Relaxed structures from a DFT study of Hf on Si's site near the interface of monoclinic HfO2(001) on amorphous SiO2

They can include metastable forms and reference structures, such as a clean host or a free molecule. Learned potentials proposed many of the starting structures, and made any amorphous part.

A periodic cell (Hf101O356Si77, charge -2), relaxed in HSE06:
534
Lattice="11.5873 11.5557 0 -11.3424 11.5557 0 0 0 26.6217" pbc="T T T"
O 0.476 4.151 0.008
O 0.66 15.612 0.047
O -1.219 1.977 0.142
O 2.926 8.605 0.056
O 7.903 8.834 0.117
O -3.49 8.852 0.124
O 3.465 11.311 0.096
O -0.794 13.387 0.108
O 1.212 18.229 0.144
O 2.954 20.099 0.064
O 1.217 6.745 0.219
O -5.285 15.612 0.322
O 6.289 15.732 0.318
O -3.727 11.97 0.44
O -1.833 5.353 0.502
O 0.643 9.309 0.531
O -7.583 11.252 0.524
O 2.922 13.849 0.503
O -1.734 16.81 0.534
O 0.631 20.755 0.525
O 7.553 11.821 0.637
O 5.459 7.001 0.692
O -5.975 7.062 0.734
Hf -5.602 11.404 0.686
Hf 5.683 11.396 0.686
O -8.61 13.871 0.656
Hf 3.553 6.705 0.859
Hf -1.438 9.048 1.005
Hf 3.712 18.365 0.965
Hf -1.364 20.56 0.958
Hf 0.753 2.26 1.115
Hf 0.942 13.793 1.233
Hf -3.678 16.023 1.23
Hf -3.692 4.497 1.256
Hf -6.767 14.634 1.333
Hf -9.082 10.171 1.361
Hf 9.226 12.35 1.433
Hf -2.171 12.401 1.414
Hf 4.859 14.766 1.407
Hf 0.13 5.585 1.582
Hf 2.428 10.075 1.552
Hf 0.228 17.134 1.567
Hf -4.623 8.014 1.698
Hf 6.803 7.97 1.671
O -10.208 11.902 1.696
O 3.616 4.896 1.792
O 1.343 11.867 1.789
O -3.007 14.277 1.843
O 3.749 16.47 1.782
O 5.834 9.717 1.884
O 8.375 14.25 1.868
O -0.82 7.365 2.013
O -5.511 9.783 1.965
O -0.769 18.878 1.989
O -5.848 12.996 2.345
O -1.321 10.715 2.407
O 10.091 10.678 2.408
O 5.576 13.016 2.377
O -3.62 17.723 2.444
O 0.893 3.785 2.519
O -3.708 6.174 2.465
O 1.031 15.338 2.542
O -8.127 8.286 2.574
O 3.277 8.344 2.559
O -0.672 1.745 2.727
O -2.824 8.677 2.739
O 8.586 8.66 2.728
O 1.655 6.261 2.84
O 3.858 10.962 2.792
O -0.492 13.306 2.752
O 6.405 15.595 2.837
O 1.761 17.83 2.813
O -5.009 15.591 2.855
O -7.712 10.894 2.976
O -1.161 5.109 3.211
O -3.239 12.098 3.242
O 3.642 14.412 3.229
O -1.023 16.666 3.25
O 1.344 21.289 3.218
O 1.254 9.731 3.27
O 8.237 12.114 3.313
O -7.768 14.399 3.272
O -5.564 7.57 3.488
O 5.86 7.565 3.478
Hf -11.109 11.537 3.591
Hf 2.626 4.6 3.679
Hf -1.963 6.964 3.709
Hf 4.829 9.34 3.742
Hf 0.348 11.547 3.653
Hf -4.221 13.852 3.676
Hf 7.263 13.861 3.697
Hf 2.73 16.197 3.689
Hf -1.858 18.517 3.7
Hf -6.654 9.354 3.752
Hf -7.391 12.571 4.044
Hf 4.091 12.616 4.028
Hf -0.599 3.333 4.126
Hf 1.774 7.918 4.12
Hf -2.815 10.316 4.101
Hf 8.666 10.296 4.092
Hf 1.893 19.532 4.066
Hf -5.154 5.702 4.176
Hf -0.496 14.913 4.156
Hf -5.035 17.235 4.168
O 2.063 12.34 4.424
O -9.435 12.366 4.419
O -2.611 3.047 4.515
O 4.314 5.387 4.499
O -4.802 10.006 4.508
O 6.645 10.019 4.464
O -2.491 14.561 4.533
O 4.442 16.943 4.493
O -0.125 19.13 4.545
O -0.237 7.552 4.576
O -0.925 10.551 5.048
O 10.541 10.563 5.039
O -5.486 12.867 5.044
O 5.972 12.87 5.048
O 1.301 3.634 5.097
O -3.252 5.933 5.123
O 1.416 15.19 5.103
O -3.137 17.48 5.117
O 3.64 8.245 5.161
O -7.833 8.251 5.172
O -0.332 1.484 5.343
O -0.186 13.015 5.346
O 2.063 6.078 5.425
O -2.507 8.38 5.388
O -7.063 10.712 5.423
O 4.37 10.716 5.353
O -4.747 15.329 5.402
O 6.727 15.331 5.395
O 2.184 17.622 5.409
O -2.394 19.938 5.378
O -0.966 4.394 5.945
O 1.363 8.977 5.916
O -3.179 11.329 5.919
O 8.275 11.293 5.932
O -7.758 13.577 5.932
O 3.714 13.612 5.905
O 1.486 20.541 5.897
O -0.852 15.939 5.965
O -5.512 6.605 6.058
O 5.954 6.599 6.057
Hf 1.577 1.738 6.275
Hf -2.973 4.059 6.335
Hf -0.609 8.623 6.337
Hf -5.176 10.956 6.311
Hf 6.279 10.962 6.286
Hf 1.716 13.299 6.28
Hf -2.868 15.604 6.341
Hf -0.479 20.182 6.314
Hf 3.929 6.353 6.371
Hf 4.04 17.922 6.363
Hf -8.362 9.652 6.743
Hf 3.103 9.654 6.737
Hf -1.435 11.978 6.708
Hf 10.027 11.974 6.69
Hf -6.037 14.294 6.71
Hf 5.438 14.312 6.715
Hf 0.768 5.064 6.772
Hf -3.765 7.349 6.79
Hf 0.893 16.625 6.773
Hf -3.643 18.903 6.782
O -9.338 11.443 7.049
O 2.138 11.448 7.049
O 4.362 4.527 7.147
O -4.73 9.129 7.138
O 6.714 9.124 7.109
O 9.089 13.793 7.134
O 4.488 16.096 7.149
O -0.148 6.858 7.243
O -2.361 13.796 7.155
O -0.032 18.416 7.229
O -0.587 10.284 7.647
O -0.468 21.837 7.64
O 1.645 3.361 7.716
O -5.135 12.61 7.673
O 6.328 12.61 7.664
O 1.771 14.918 7.715
O -2.892 5.659 7.774
O -7.466 7.96 7.779
O 3.998 7.963 7.769
O -2.774 17.213 7.771
O 4.786 10.522 7.935
O 0.099 1.291 7.953
O 2.451 5.919 8.045
O -2.106 8.193 8.046
O -6.674 10.512 7.968
O 0.229 12.849 7.957
O -4.318 15.18 7.999
O 7.144 15.184 7.996
O 2.566 17.478 8.039
O -1.99 19.749 8.039
O 2.004 9.3 8.508
O -2.524 11.632 8.521
O 8.947 11.639 8.519
O 4.398 13.988 8.541
O 2.117 20.851 8.508
O -0.317 4.705 8.617
O -7.061 13.987 8.552
O -0.19 16.266 8.62
O -4.801 7.03 8.689
O 6.665 7.035 8.686
Hf -5.795 8.805 8.949
Hf 5.669 8.807 8.933
Hf -10.38 11.112 8.865
Hf 1.09 11.113 8.87
Hf -3.433 13.427 8.901
Hf 8.035 13.426 8.892
Hf 3.322 4.205 8.966
Hf 3.443 15.767 8.963
Hf -1.23 6.511 9.062
Hf -1.111 18.071 9.056
Hf 9.376 9.836 9.344
Hf -6.639 12.151 9.289
Hf 4.828 12.154 9.279
Hf 0.16 2.894 9.365
Hf -4.364 5.203 9.427
Hf 2.492 7.553 9.443
Hf -2.089 9.833 9.357
Hf 0.279 14.454 9.368
Hf -4.24 16.76 9.424
Hf 2.612 19.111 9.446
O 7.392 9.535 9.735
O -8.637 11.805 9.676
O 2.832 11.808 9.671
O -4.069 9.524 9.754
O -1.827 2.439 9.871
O 0.53 7.103 9.927
O -1.704 13.99 9.882
O 5.217 16.448 9.867
O -6.246 16.454 9.862
O 0.648 18.663 9.921
O -0.211 10.132 10.203
O -0.093 21.686 10.2
O 2.02 3.176 10.309
O -4.755 12.393 10.263
O 6.709 12.397 10.256
O 2.139 14.735 10.306
O -2.508 5.38 10.402
O -7.044 7.734 10.401
O 4.423 7.737 10.391
O -2.384 16.932 10.396
O 0.464 0.991 10.549
O -6.319 10.223 10.533
O 5.14 10.228 10.515
O 0.591 12.546 10.549
O -4.008 14.847 10.533
O 7.46 14.846 10.53
O 2.832 5.598 10.636
O 2.952 17.155 10.633
O -1.769 7.907 10.743
O -1.651 19.461 10.741
O 2.111 8.838 11.107
O -2.493 10.95 11.145
O 8.969 10.953 11.139
O -7.024 13.173 11.078
O 4.441 13.18 11.068
O 2.231 20.395 11.108
O -0.21 3.875 11.252
O -0.091 15.433 11.254
O -4.752 6.125 11.528
Hf -9.022 12.763 11.523
Hf 2.446 12.766 11.519
O -4.625 17.681 11.528
Hf -2.246 3.629 11.576
Hf 4.714 5.927 11.617
Hf -4.399 10.45 11.613
Hf 7.063 10.457 11.6
Hf -2.126 15.189 11.58
Hf 4.833 17.483 11.619
Hf 0.119 8.249 11.708
Hf 0.236 19.806 11.703
Hf -0.707 11.532 11.826
Hf 10.754 11.531 11.825
Hf -5.211 13.752 11.791
Hf 6.252 13.757 11.787
Hf -7.619 9.469 11.903
Hf 3.849 9.469 11.893
Hf 1.559 4.589 12.022
Hf 1.676 16.148 12.022
Hf -3.047 7.027 12.38
O -3.926 8.758 12.4
O 7.53 8.764 12.388
O -8.44 11.146 12.36
O 3.026 11.146 12.352
Hf -2.929 18.59 12.387
O -6.329 15.411 12.486
O 5.133 15.414 12.491
O 1.467 6.876 12.575
O 1.583 18.429 12.568
O -0.435 9.84 12.712
O -0.32 21.394 12.709
O 2.544 2.89 12.848
O -1.702 13.204 12.797
O 9.758 13.203 12.797
O 2.662 14.448 12.843
O -4.136 12.227 12.884
O 7.324 12.231 12.879
O -7.467 7.719 13.011
O 4.008 7.717 13
O -3.725 14.627 13.038
O 7.737 14.631 13.036
O -2.108 4.938 13.086
O -6.005 10.504 13.098
O 5.456 10.51 13.091
O -1.99 16.5 13.092
O -0.973 7.066 13.181
O -10.654 12.208 13.154
O 0.811 12.209 13.154
O -0.856 18.629 13.186
O 3.294 5.393 13.267
O 3.41 16.949 13.267
Si -7.341 14.663 13.537
Si 4.116 14.666 13.536
Si 2.723 6.883 13.584
O -6.559 13.157 13.606
O 4.897 13.16 13.601
Si -3.09 13.262 13.638
Si 8.369 13.265 13.638
Si 2.834 18.438 13.586
O 0.483 4.777 13.651
O 0.6 16.335 13.652
Si -0.87 5.575 13.931
Si -0.751 17.137 13.937
Si -6.308 11.611 14.237
Si 5.15 11.614 14.232
O 1.61 9.821 14.27
O 1.723 21.373 14.272
O -3.376 6.914 14.37
O -3.269 18.485 14.377
Si -10.643 11.276 14.461
Si 0.821 11.274 14.459
O -7.435 15.08 15.05
O 2.317 7.405 15.066
O -0.68 11.005 15.061
O 10.781 11.014 15.054
O -7.541 11.06 15.081
O 3.923 11.066 15.087
O 4.009 15.076 15.051
O 2.414 18.955 15.066
O -3.138 13.241 15.261
O 8.316 13.249 15.263
O -5.204 11.809 15.389
O 6.254 11.821 15.383
O -1.046 5.362 15.532
Si 1.624 8.795 15.534
O -0.918 16.936 15.541
Si 1.736 20.352 15.54
O -2.492 9.091 15.582
O 8.966 9.099 15.583
O -9.837 11.952 15.72
O 1.622 11.958 15.715
Si -3.223 7.638 15.778
Si -3.111 19.206 15.788
O 0.08 8.632 15.953
Si -1.1 9.757 16.014
O 0.193 20.208 15.974
Si -0.989 21.331 16.016
Si -4.441 12.944 16.226
Si 7.007 12.96 16.224
Si -8.568 11.124 16.305
Si 2.889 11.132 16.305
O -4.68 7.828 16.428
O -5.335 14.295 16.439
O 6.118 14.315 16.43
O 6.782 7.844 16.453
Si -6.727 15.139 16.484
Si 4.721 15.153 16.482
O -9.004 9.593 16.679
O 2.456 9.6 16.681
O 4.788 5.157 16.779
O 4.878 16.73 16.771
O -2.42 6.863 16.986
O -2.308 18.426 16.991
Si -1.192 5.824 17.068
Si -1.077 17.391 17.079
O -1.195 10.306 17.513
O 10.236 10.351 17.503
O -7.808 14.521 17.499
O 3.652 14.535 17.51
O 0.168 6.546 17.562
O -7.931 11.875 17.571
O 3.505 11.89 17.577
O 0.273 18.12 17.591
O -6.876 7.725 17.659
O 4.573 7.713 17.651
O -4.099 12.332 17.68
O 7.323 12.353 17.686
Si -5.359 8.313 17.791
Si 6.079 8.328 17.804
Si 4.212 6.151 17.925
O -5.1 9.895 17.863
O 6.323 9.915 17.864
Si 4.323 17.726 17.928
O 2.634 5.984 18.115
O 2.745 17.596 18.133
O -1.419 4.654 18.209
O -1.307 16.216 18.216
Si -8.243 13.249 18.377
Si 3.193 13.267 18.377
O 1.528 1.712 18.713
Si -4.395 11.085 18.7
Si 7.034 11.101 18.702
O 1.623 13.311 18.715
Si 1.217 6.365 18.766
Si 1.322 17.928 18.795
Si -1.37 10.585 19.077
Si 10.066 10.606 19.072
O -4.803 7.692 19.194
O 6.61 7.738 19.23
O 5.098 17.224 19.25
O 4.984 5.671 19.256
O -2.965 10.693 19.367
O 8.469 10.722 19.363
O -0.577 11.936 19.44
O 10.88 11.94 19.454
O 1.354 7.725 19.603
Si -0.733 4.373 19.684
O 0.666 5.189 19.725
O -7.314 13.307 19.677
O 4.104 13.303 19.691
Si -0.622 15.936 19.692
O 0.805 16.701 19.71
O 1.411 19.253 19.69
O -5.475 11.403 19.844
Si 0.413 1.465 19.864
O -0.686 9.392 19.935
O 5.951 11.406 19.855
Si 0.513 13.038 19.867
O -0.615 20.944 19.908
O -0.412 2.835 20.006
O -0.34 14.39 20.029
Si -5.321 6.427 20.056
Si 6.122 6.453 20.084
O -4.087 5.434 20.3
O -3.951 17.063 20.32
O -9.669 10.121 20.443
O 1.848 10.131 20.441
Si 0.764 8.918 20.491
Si 0.816 20.485 20.524
Si -6.488 12.343 20.672
Si 4.953 12.361 20.68
O -1.67 4.858 20.908
O -1.532 16.482 20.913
O -10.128 12.548 21.208
O 1.321 12.554 21.205
Si -3.135 5.008 21.535
O -5.994 6.818 21.482
O 5.417 6.804 21.507
O -7.636 11.492 21.453
O 3.82 11.558 21.545
O -5.481 13.252 21.526
O 5.971 13.285 21.506
Si -3.006 16.589 21.542
Si -9.234 11.219 21.569
Si 2.221 11.237 21.581
O 0.613 8.461 22.038
O -6.049 15.736 21.959
O 5.356 15.756 21.996
O -3.532 15.129 22.06
O 7.879 15.151 22.139
O 0.613 20.107 22.08
Si -5.023 14.544 22.362
Si 6.381 14.562 22.382
Si 5.005 5.651 22.575
O -3.166 6.201 22.647
Si 5.165 17.26 22.579
O -3.089 17.72 22.717
O -9.671 10.6 23.018
O 1.76 10.592 23.01
O 3.493 5.702 23.077
O 3.676 17.396 23.117
Si 0.788 9.319 23.4
Si 0.877 20.944 23.448
O -5.437 5.843 23.849
O -0.648 9.811 23.904
O 6.198 14.023 23.903
O -5.125 14.078 23.906
O -5.399 17.371 23.877
Si -4.044 6.619 23.961
Si -3.997 18.122 24.021
O -0.514 21.544 23.972
O -4.31 8.177 24.226
O -7.459 12.604 24.151
O 1.613 4.492 24.26
O 7.073 8.128 24.279
O -1.166 12.241 24.329
O 1.812 16.256 24.346
O -0.692 3.213 24.43
O 9.994 12.37 24.368
O -0.067 14.519 24.408
Si 3.142 4.945 24.484
O 8.286 10.339 24.489
O -3.116 10.382 24.482
O 1.362 8.406 24.596
O 3.684 12.955 24.589
Si 3.329 16.721 24.563
O 1.382 19.909 24.572
O -0.661 5.717 24.749
Si -6.497 13.775 24.718
O -7.32 15.172 24.71
Si -1.599 10.748 24.799
Si 9.769 10.832 24.829
O -0.682 17.005 24.762
Si 4.942 13.977 24.902
O 4.252 15.421 24.878
Si 0.227 4.41 25.025
Si 0.449 15.907 25.068
Si -0.695 1.821 25.218
Si -0.21 13.153 25.208
O -3.272 6.057 25.262
Si -4.131 9.404 25.287
Si 7.256 9.388 25.3
O -3.249 17.514 25.327
O 0.846 1.484 25.591
O 3.407 5.917 25.705
O -5.449 10.182 25.705
O 5.938 10.203 25.705
O 1.285 12.601 25.66
O 3.577 17.715 25.742
Si -1.756 6.295 25.775
Hf -8.598 12.301 25.794
Si -1.701 17.721 25.789
O -1.306 7.798 26.024
Si 2.909 12.636 25.981
O -1.292 19.242 25.989
Si 1.406 8.217 26.196
Si 1.449 19.727 26.175
O -6.24 13.291 26.269
O -1.401 10.736 26.404
O 9.941 10.795 26.443
O 5.342 13.399 26.378
